Q: What does r2SCAN-D4/SMD//B3LYP-D4 give for the aqueous cleavage of the Ta-N bond of TaO(OH)2-NHTaO(OH)2 (a cluster model of the oxidised surface of a nitride of Ta) by H3PO4 (3 further explicit waters, etchant at 1 mol/L, an alternative to the lowest path found, a path on which the metal first binds the new group) (remark: this method missed its lab check; the metal has fewer neighbors than in many solids, so may react far more easily than its film; the metal may hold too few waters; ωB97M-V's barriers on metals are below measured ones; forms with a further bridge, which can be much lower, were left out)?
A: The Gibbs energy of activation at 25 °C taken as the largest increase from the reactants or any preceding minimum is 66.0 kJ/mol.